r2SCAN+rVV10 run on orthorhombic cesium beryllium hafnium sulfide (Cs₂BeHfS₄) in Fddd, #70 finished: enthalpy of formation = -1.6 eV atom⁻¹
r2SCAN+rVV10 run on orthorhombic ordered CrSeI₀.₅Br₀.₅ in Pmm2, #25 finished: mean Bader charge on chromium atoms = 1.29 e, mean Bader charge on selenium atoms = -0.80 e, mean Bader charge on iodine atoms = -0.41 e, mean Bader charge on bromine atoms = -0.56 e